[rev-vdW-DF2 with HSE06 band edges] GaSb, Nb substituting for Ga (Nb_Ga), with the pure elements as reservoirs (remark: an unsure finite-size correction; not checked against measurements): formation energy for E_F in the middle of the band gap = 2.49 eV, ground-state defect charge for E_F − E_V = E_g/2 = 0.00 e